Calculated properties

formula & space group & case & observed & theory & remark & surface energy σ [J/m^2] \\
\hline
Rb₄HCl₃ (110) surface & P4/mmm & film 16.2 angstroms in thickness & - & GGA-PBEsol & - & 0.10 \\
HfVN₂ (112̄0) surface & P6̄m2 & film 8.8 angstroms in thickness & - & MACE-MPA-0 (machine-learned potential) & - & 1.79 \\
Si₂CGe (112̄0) surface & P3m1 & film 3.5 angstroms in thickness & - & GGA-PBE & - & 0.64 \\
HfTiSi₄ (010) surface & Amm2 & film 5.4 angstroms in thickness & - & GGA-PBE & - & 2.01 \\
Nb₃WSi₈ (010) surface & Immm & film 8.1 angstroms in thickness & - & MACE-MPA-0 (machine-learned potential) & - & 1.97 \\
rock-salt lanthanum monoselenide (110) surface & Fm3̄m & film 12.8 angstroms in thickness & - & GGA-PBEsol & - & 0.98 \\
Cd₂SSe (112̄0) surface & R3̄m & film 5.9 angstroms in thickness & - & GGA-PBEsol & - & 0.74 \\
WSiC₂ (112̄0) surface & P6₃mc & film 6.2 angstroms in thickness & - & GGA-PBEsol & doubtful: it includes the strain energy of another functional's geometry & 2.27 \\
In2S3 & R-3c & (10-11) surface, 8.2 Å film & - & GGA-PBEsol & doubtful: it includes the strain energy of another functional's geometry & 0.19 \\
CoNiGeSi (010) surface & Pmc2₁ & film 17.5 angstroms in thickness & - & LDA & doubtful: it includes the strain energy of another functional's geometry & 2.47 \\
Ag₂CuAl₂ (001) surface & Immm & film 13.6 angstroms in thickness & - & GGA-PBE & - & 1.20 \\
Co & Fm-3m & (001) surface, 15.6 Å film & Co (Fm-3m): mean surface energy = 2.282 J/m² (high temperature, near melting point) & MACE-MPA-0 (machine-learned potential) & - & 2.61 \\
tungsten (111) surface & - & film 6.4 angstroms in thickness & W (bcc, Im-3m): mean surface energy = 2.8 J/m² & GGA-PBE & doubtful: it includes the strain energy of another functional's geometry & 3.68 \\
TeSe (110) surface & P4/mmm & film 11.6 angstroms in thickness & - & PET-OMat-S (machine-learned potential) & - & 0.15 \\
RbLuOS & R3m & (11-20) surface, 7.4 Å film & - & GGA-PBEsol & doubtful: it includes the strain energy of another functional's geometry & 0.45 \\
Hf₂TiMoC₄ (010) surface & C2/m & film 4.7 angstroms in thickness & - & r²SCAN & doubtful: it includes the strain energy of another functional's geometry & 3.49 \\
Ni₂Au₃Al₃ (110) surface & P4mm & film 6.9 angstroms in thickness & - & PET-OMat-S (machine-learned potential) & - & 0.80 \\
Fe₂Ni₃ (100) surface & C2/m & film 10.7 angstroms in thickness & - & GGA-PBEsol & - & 2.73 \\
TiW₃Al₂C₂ (112̄0) surface & P3m1 & film 4.5 angstroms in thickness & - & PET-OMat-S (machine-learned potential) & - & 2.50 \\
ferrous chloride (100) surface & P4₂/mnm & film 8.9 angstroms in thickness & - & LDA & not the ground state & 0.33 \\
MgZnO2 & R-3m & (11-20) surface, 4.5 Å film & - & PBE+D3 & doubtful: it includes the strain energy of another functional's geometry & 2.37 \\
NaCl-type tin antimonide (001) surface & - & film 12.2 angstroms in thickness & - & GGA-PBEsol & - & 0.34 \\
CdInAlO4 & R3m & (11-20) surface, 5.0 Å film & - & PBE+D3 & doubtful: it includes the strain energy of another functional's geometry & 1.16 \\
B1 lithium bromide (001) surface & - & film 8.3 angstroms in thickness & - & GGA-PBEsol & - & 0.16 \\
TaC & F-43m & (110) surface, 5.1 Å film & TaC (phase not stated): mean surface energy = 1.29 J/m² (1373 K) & GGA-PBEsol & - & 2.37 \\
Au₃Cu (111) surface & Pm3̄m & film 9.2 angstroms in thickness & - & GGA-PBE & doubtful: it includes the strain energy of another functional's geometry & 0.76 \\
LiI & Fm-3m & (110) surface, 4.3 Å film & - & GGA-PBE & - & 0.10 \\
yttrium niobate (001) surface & P2/c & film 10.5 angstroms in thickness & - & MACE-MPA-0 (machine-learned potential) & - & 0.84 \\
hcp nickel (101̄0) surface & - & film 4.2 angstroms in thickness & Ni (Fm-3m): mean surface energy = 2.28 J/m² (crystal-vapor) & r²SCAN+rVV10 & doubtful: it includes the strain energy of another functional's geometry & 2.47 \\
InVC₂ (112̄0) surface & R3m & film 10.2 angstroms in thickness & - & rSCAN & doubtful: it includes the strain energy of another functional's geometry & 1.67 \\
NbW & Cmmm & (100) surface, 11.2 Å film & - & SevenNet-0 (machine-learned potential) & - & 3.23 \\
GeSiCSn (112̄0) surface & P3m1 & film 3.7 angstroms in thickness & - & PET-OMAD-S (machine-learned potential) & - & 0.92 \\